Calculated properties

- Hf$_{4}$CO (space group No. 74): DFT (r2SCAN) mass per unit volume 13.08 g cm⁻³, avg. NN distance r$_{NN}$ 2.216 Å, a-axis lattice constant 6.762 Å, b lattice parameter 6.767 Å, unit-cell parameter c 8.232 Å, minimum distance from Hf to any other atom 2.213 Å
- YbCsSe$_{2}$ (space group No. 194): PBE0 (remark: 4f levels left out) calculated direct band gap 4.086 eV